We ran PBE+D3(BJ) on orthorhombic Sb4Se3S3 in Pmn21, No. 31 (-2.4% isotropic strain within the (010) plane) and found that its a-axis lattice constant is 3.822 Å, its b lattice parameter is 11.80 Å, its c-axis lattice parameter is 10.87 Å, its theoretical density is 5.556 g/cm^3, its ⟨dNN⟩ is 2.607 Å and its shortest Se–neighbor distance in the first coordination shell is 2.648 Å.